When the LaAuO(11-20) surface in No. 166 (4.1 Å thin film) is calculated with SCAN+rVV10, the electron affinity (EA) is 2.66 eV.
We ran vdW-DF2 on a sheet of CaFAt in P4/nmm (1 layer) (remark: doubtful: it includes the strain energy of another functional's geometry) and found that its formation enthalpy is -2.93 eV/atom.
When a thin (110)-oriented layer of CsSnS3 (thickness ~7 Å, O replacing the outermost S atoms) is calculated with GGA-PBEsol, the E_vac − E_VBM is 4.73 eV.
We ran LDA on CaNb2Pt2 in Fmmm and found that its density of states within about 0.4 eV of the Fermi energy is 1.080 states/eV per atom.
We ran HISS+SOC on the FrSnAs(10-10) surface in No. 186 (7.3 Å thin film) and found that its theoretical Eg is 0.77 eV.
We ran GGA-PBEsol on Cr5Al in No. 65 (remark: doubtful; without LO-TO splitting) and found that its highest phonon wavenumber at q = 0 (without LO–TO splitting) is 446 cm^-1.
We ran PET-OMat-S (machine-learned potential) on neutral Ga on the Mg site (next to 4 Ga and 8 Mg) in Mg6GaSn in No. 123 (32-atom supercell, elemental reference states) and found that its formation energy E_f is -0.21 eV.
We ran r²SCAN on the CaMg2Cu4(100) surface in No. 139 (13.1 Å thin film) and found that its surface energy per unit area is 1.24 J/m2.